[GGA-PBEsol] cubic PdAsSe(201) (space group P2₁3): vacuum work function = 5.05 eV
[r²SCAN] triclinic Sc₄Hf₃O₁₂(011̄) (space group P1̄): surface energy per unit area = 1.21 J/m²
[r2SCAN+rVV10] tetragonal RbTl₂Sn₂(110) (space group I4/mmm): surface energy per unit area = 0.58 J/m²
[r²SCAN] rhombohedral Sc₁₂Ni₆Bi (space group R3̄): calculated Eg = 0.00 eV
[HSE] Al(IO3)3 (space group P63): calculated Eg = 5.07 eV
[GGA-PBEsol] monoclinic Sc₇Ga₂Te₂ (space group C2/m), wavelength: 633, thickness: 10: CIE 1976 colour parameter b* = 5, metric chroma (C*) = 5, planar-surface αs = 51 %, T_vis (daylight, 10 nm thick film) = 37 %, width of the hyperbolic energy window = 0.00 eV, difference in reflectivity between polarization directions at a wavelength of 633 nm = 8 points
[r2SCAN, with independent particles] tetragonal TiTaN₂ (space group P4/mmm): optical constant k of the film at 248 nm = 1.09, Re(ñ) of the film at 248 nm = 2.20
[r²SCAN] monoclinic Ca₂ZnGa₃ (space group Cm): median-to-maximum ratio of the plasma frequencies along the three principal axes = 0.88, planar-surface αs = 45 %, T_vis (daylight, 200 nm thick film) = 0.00 %, quasi-static Q_LSPR (−ε1/ε2) at 555 nm = 0.00, reflectivity at 555 nm = 57 %, difference in reflectivity between polarization directions at a wavelength of 555 nm = 4 points
[r2SCAN+rVV10] tetragonal ordered Mg₀.₅Hg₀.₅Te (space group I4̄2d), temperature: 300: lattice thermal conductivity along the c axis at 300 K (BTE, r2SCAN) = 0.70 W/(m K), ΔκL/κL from natural to isotopically pure composition (r2SCAN+vdW, 300 K) = 0.8 %
[HSE] monoclinic LiSr₂Fe₂N₃ (space group C2/c): calculated lowest direct bandgap = 1.63 eV
[r²SCAN] orthorhombic Li₂Si₃O₇(001) (space group Pbcm): surface energy per unit area = 0.44 J/m²
[r2SCAN+rVV10] orthorhombic Mn₃Fe (space group Pmmm): net magnetic moment μ = 1.38 μB per atom
[the Bethe-Salpeter equation (on r2SCAN's bands)] orthorhombic ordered Sr₀.₅Ca₀.₅TiO₃ (space group Cmcm): Bethe-Salpeter binding energy Eb of the first singlet exciton = 0.438 eV, singlet–triplet exchange splitting of the lowest exciton = 21.0 meV, splitting between the lowest singlet and the first non-dark singlet = 249 meV, energy of the first bright exciton relative to the lowest singlet exciton = 249 meV
[r2SCAN+rVV10] orthorhombic La₅Si₂Bi₂ (space group Cmce): maximum on-site magnetic moment = 0.46 Bohr magnetons, saturation magnetisation μ_0M_s = 0.09 T, magnitude of the spin polarisation P at the Fermi energy = 8 %
[G₀W₀@r2SCAN (with r2SCAN's spin-orbit coupling added)] monoclinic ordered MgGeSb₀.₅P₁.₅ (space group C2): calculated lowest direct G₀W₀ quasiparticle gap including SOC = 1.76 eV, calculated energy difference between the lowest direct and fundamental quasiparticle gaps (G₀W₀ including spin–orbit coupling) = 0.00 eV
[r2SCAN+rVV10] LiCrBr4 (space group P2/m): phonon mean free path at which the normalized cumulative κL reaches 0.5 (BTE with r2SCAN, T = 300 K) = 14.0 nm, fractional four-phonon contribution to the inverse lifetime of heat-carrying phonons at 300 K from Boltzmann transport theory at the r2SCAN level = 9.9 %
[r²SCAN] NdBiO2Br2 (space group P4/nmm) (remark: 4f levels left out): calculated Eg = 2.70 eV
[r²SCAN] Ti4NbC4 (space group C2/m), (001) surface: vacuum work function = 3.14 eV
[r2SCAN+U] Fe7Ti5O18 (space group P1): shear elastic modulus = 71 GPa, elastic modulus (E) = 189 GPa
[r²SCAN] orthorhombic Y₃SiN (space group Cmcm): maximum on-site magnetic moment = 0.12 Bohr magnetons, saturation magnetisation μ_0M_s = 0.00 T, magnitude of the spin polarisation P at the Fermi energy = 0.00 %
[an optimally tuned hybrid (PBE-based, with a spin-orbit correction)] Ba3Sc4O9 (space group R-3m): min. direct gap minus Eg (optimally tuned hybrid DFT) = 0.29 eV
[HSE06, on the structure from r2SCAN+U, of the electrons alone, at long wavelengths] tetragonal Zn₃MnFe₈O₁₆ (space group P4̄m2): birefringence = 0.012, refractive index (RI) = 2.213
[HSE] rhombohedral ZnIn₄P₄S (space group R3m): calculated Eg = 1.38 eV
[r2SCANh] monoclinic BaAuO₂ (space group C2/m): net magnetic moment μ = 0.00 μB per atom